OFR2 run on hexagonal V₂W₃C₂N₃ in P6̄m2 finished: average volume per atom = 9.7 Å³ per atom